low-density amorphous structure of InGaZnO4 at 5.53 grams per cubic centimetre, mean spectrum of 32 random O atoms, no defects present, broadening width 1 eV, energy scale anchored to the peak measured in ZnO by r2SCAN with half a core hole (remark: such values missed their lab check; a learned potential made the glass) => rising-edge energy at 0.25 Mb in the O K-edge absorption spectrum 531.83 eV, center of gravity of the O K-edge absorption from 528 to 548 eV 538.81 eV, energy of the sole O K-edge XANES peak 536.6 eV